compound	space group	case	method	result
Pt5V4Nb	P4/mmm	Au incorporated on the Pt sublattice (Au_Pt) (site 3 of 3), doped with 10% gold	r²SCAN	DOS near EF (about ±0.4 eV) 0.776 states/eV per atom
AuPd4Ba2Ge3	P-4m2	Hg incorporated on the Au sublattice (Hg_Au), 1 out of 4	GGA-PBEsol	DOS near EF (about ±0.4 eV) 0.529 states/eV per atom
Ag3AsSe4	P-43m	neutral Ag-on-Se antisite (Ag_Se), 32 atoms per supercell	AM05	DOS near EF (about ±0.4 eV) 0.371 states/eV per atom
Cr3Si-type SnMo3	-	Pb incorporated on the Sn sublattice (Pb_Sn), 1 out of 8	BEEF-vdW	DOS near EF (about ±0.4 eV) 0.602 states/eV per atom
Ni4MnY2P3	P-4m2	neutral P-site vacancy (V_P) (4-fold site), 40 atoms per supercell	GGA-PBEsol	DOS near EF (about ±0.4 eV) 0.684 states/eV per atom; DOS spin polarization near EF 0.23 %; total spin moment per cell 12.98 Bohr magnetons; largest single-site spin moment (m_max) 2.912 Bohr magnetons
Fe4La3CaO12	Pm	neutral O-site vacancy (V_O) (site 1 of 8), 40 atoms per supercell	r²SCAN	DOS near EF (about ±0.4 eV) 0.240 states/eV per atom; DOS spin polarization near EF -21.24 %; total spin moment per cell 37.41 Bohr magnetons; largest single-site spin moment (m_max) 3.957 Bohr magnetons
PtCo	R3m	Ni incorporated on the Co sublattice (Ni_Co) (site 3 of 4), doped with 25% nickel	MS-B86bl	DOS near EF (about ±0.4 eV) 0.894 states/eV per atom; DOS spin polarization near EF -32.72 %; total spin moment per cell 6.997 Bohr magnetons; largest single-site spin moment (m_max) 1.968 Bohr magnetons
Mo20B11C	C222	-	GGA-PBEsol	DOS near EF (about ±0.4 eV) 0.528 states/eV per atom
Sc5AsSe4	Immm	-	LDA	DOS near EF (about ±0.4 eV) 0.580 states/eV per atom
RuLaSi2	P21/m	Au incorporated on the Ru sublattice (Au_Ru), 1 out of 8	r²SCAN+SOC	DOS near EF (about ±0.4 eV) 0.375 states/eV per atom
Sr2Pt3GaSi4	P-4m2	neutral Ga-on-Si antisite (site 3 of 3), 30-atom cell	LDA	DOS near EF (about ±0.4 eV) 0.375 states/eV per atom
In12La3Ca	P4/mmm	-	LDA	DOS near EF (about ±0.4 eV) 0.499 states/eV per atom